Simulation summary

Calculations on orthorhombic Sc-Ti-Ni-Pt compound Sc3TiNiPt [Pmma] (superlattice period 2 + 2) with DFT (PBEsol) yield an average distance from Pt to its 13 nearest neighbors of 2.949 Å.